{"compound": "monoclinic ordered Cd0.2Zn0.8S0.8Te0.1Se0.1", "space_group": "Pm", "method": "PET-MAD-S 1.6 (machine-learned potential)", "formation enthalpy [eV per atom]": -0.9}
{"compound": "monoclinic IrPtSi2", "space_group": "P21/m", "method": "PET-MAD-S 1.6 (machine-learned potential)", "formation enthalpy [eV per atom]": -0.8}
{"compound": "orthorhombic Y2Sc3N5", "space_group": "Immm", "system": "(010) face, 9.3 Å thin film", "method": "MACE-MPA-0 (machine-learned potential)", "surface energy [J/m^2]": 1.2}
{"compound": "orthorhombic ordered Rb0.5K0.5NbO3", "space_group": "Amm2", "system": "N_O defect (site 4 of 4), 16.7% N substitution", "method": "r2SCAN", "total spin magnetic moment of the cell [μ_B]": 1, "maximum spin magnetic moment on a single atom [μ_B]": 0.545}
{"compound": "rhombohedral BaHfN2", "space_group": "R3m", "system": "(11-20) face, 9.1 Å thin film", "method": "PBEsol", "electron affinity χ [eV]": 2.5}
{"compound": "AlGa3N2P2", "space_group": "Pm", "method": "SCAN", "remark": "doubtful: it includes the strain energy of another functional's geometry", "energy relative to the composition-weighted average of Ga2NP and Al2NP in their Pmn21 forms [meV per atom]": -33.27}
{"compound": "rhombohedral LiGaAsI", "space_group": "R3m", "method": "HSE06@PBE", "theoretical VBM–CBM gap [eV]": 1.2}
{"compound": "rhombohedral ordered Cd0.5Zn0.5S0.5Se0.5", "space_group": "R3m", "system": "(11-20) face, 6.0 Å thin film", "method": "r2SCAN", "surface energy [J/m^2]": 0.4}
{"compound": "orthorhombic ordered Ge0.25Si0.75", "space_group": "Cmcm", "method": "PBE", "theoretical largest spacing between adjacent energy levels near the Fermi level [eV]": 0.485, "theoretical energy of the lowest unoccupied state relative to the highest occupied state [eV]": 0.485}
{"compound": "polar orthorhombic hafnium dioxide", "space_group": "Pca21", "system": "(100) face, 7.9 Å thin film", "method": "LDA", "ionization potential (IP) [eV]": 7.3}
{"compound": "trigonal MgZn2O3", "space_group": "P-3m1", "system": "neutral V_Zn defect, +3% equibiaxial strain in (0001) ∥ cubic {111}, supercell size: 24 atoms, pure elemental reservoirs", "method": "PBE+D3(BJ)", "formation energy E_f [eV]": 4.8}
{"compound": "zinc-blende gallium(III) arsenide", "system": "(110) face, 12.2 Å thin film", "method": "HSE06@PBE", "electron affinity χ [eV]": 3.8, "measured": "electron affinity 4.07 eV (single crystal, (110) face, photoelectric threshold minus gap)"}
{"compound": "fluorite calcium fluoride", "system": "(111) face, 12.5 Å thin film", "method": "HSE06", "ionization potential (IP) [eV]": 9.7, "measured": "CaF2 (Fm-3m): ionisation energy 11.96 eV (printed as work function, counted from valence band top)"}
{"compound": "hexagonal Ti6BGaSi", "space_group": "P-6", "method": "r2SCAN", "V/N [Å³/atom]": 15}
{"compound": "Mo4GaS8", "space_group": "F-43m", "system": "(001) surface, 14.5 Å film", "method": "PBEsol", "average nearest-neighbour interatomic distance [Å]": 2.308, "film thickness measured between the outermost atomic centers [Å]": 12.34, "shortest interatomic contact [Å]": 2.266}
{"compound": "orthorhombic ordered Si0.5Ge0.5", "space_group": "Pmm2", "method": "rVV10", "theoretical lowest direct bandgap [eV]": 0.690}